DFT results

When Sc5In3N8 in Pmmm is calculated with DFT-PBEsol, the VRH shear modulus G is 127.7 GPa, the Hill Young's modulus E<sub>H</sub> is 315.5 GPa, the Hill-averaged Poisson ratio is 0.236, the polycrystalline P-wave velocity is 7.818 km s⁻¹ and the speed of sound (shear waves, polycrystal) is 4.598 km s⁻¹. When RbCaSbCl<sub>6</sub> in P312 is calculated with optB86b-vdW, the m<sub>e</sub>* is 1.06 m_0. When CdSiN<sub>2</sub> in I-42d (at a pressure of 2 GPa) is calculated with DFT-PBEsol, the lowest zone-centre optic mode frequency (negative when imaginary) is 126.3 1/cm, the κ<sub>l</sub>,avg (300 K) is 26.94 W/m-K, the κ<sub>lat</sub> ⊥ c at 300 K is 27.90 W/m-K, the phonon thermal conductivity along the c-axis at 300 K is 25.02 W/m-K and the isotopically pure lattice thermal conductivity κ<sub>pure</sub> at 300 K, averaged over x, y and z is 28.77 W/m-K. When K<sub>2</sub>AuH in R-3m is calculated with PET-MAD-S 1.6 (machine-learned potential), the volume is 29 Å^3/atom. When HfB in P21/m is calculated with DFT (LDA), the average DOS within approximately ±0.4 eV of the Fermi level is 0.545 states/eV per atom. When L12 Pt<sub>3</sub>Ag in Pm-3m ((001)-plane biaxial strain: +2.4%) is calculated with DFT-PBEsol (remark: without LO-TO splitting), the highest-frequency Γ mode without LO–TO splitting is 204 1/cm. We ran hybrid DFT (HSE06) on BaNi<sub>3</sub> in R-3m (remark: doubtful: the cells may be in different spin or electronic states, so their differences needn't come from the stated change) and found that its average DOS within approximately ±0.2 eV of the Fermi level is 0.557 states/eV per atom. When Ti<sub>3</sub>V<sub>3</sub>C<sub>2</sub>N<sub>4</sub> in P3m1 is calculated with r²SCAN+SOC, the volume is 9 Å^3/atom. When AlB<sub>2</sub>N<sub>2</sub>P in I-4m2 (ε_[110] = -1.5%, uniaxial) is calculated with DFT (r2SCAN) (remark: without LO-TO splitting), the highest-frequency Γ mode without LO–TO splitting is 964 1/cm. We ran DFT (LDA) on zirconium(IV) selenide (ZrSe<sub>2</sub>) in R-3m ((0001)-plane biaxial strain: -1.5%) and found that its ΔE vs. the undeformed cell is 4.364 meV per atom and its average of the two in-plane principal stresses (tension taken as positive) is -1.933 GPa. Measurements on InSb (F-43m) find a band gap of 0.18 eV (cubic, 300 K). When zinc-blende indium monoantimonide is calculated with hybrid DFT (HSE06), the calculated band gap is 0.3 eV. When Sb<sub>3</sub>Se<sub>2</sub> in R-3m ((0001)-plane biaxial strain: -2.4%) is calculated with DFT (LDA) (remark: without LO-TO splitting), the highest-frequency Γ mode without LO–TO splitting is 185 1/cm. When Cd<sub>2</sub>Zn<sub>2</sub>SeTe<sub>3</sub> in Pmm2 is calculated with DFT (r2SCAN) (remark: without LO-TO splitting), the highest-frequency Γ mode without LO–TO splitting is 188 1/cm. We ran PET-MAD-S 1.6 (machine-learned potential) on Y<sub>3</sub>PdAg<sub>2</sub> in P4/mmm (at a pressure of 1.5 GPa) and found that its volume is 23 Å^3/atom. We ran hybrid DFT (HSE06) on La<sub>3</sub>YO in Pm-3m (at a pressure of 2 GPa) and found that its average DOS within approximately ±0.2 eV of the Fermi level is 0.702 states/eV per atom. We ran rVV10 on AgScSnO<sub>4</sub> in I-4 and found that its formation energy from the elements is -1.9 eV per atom.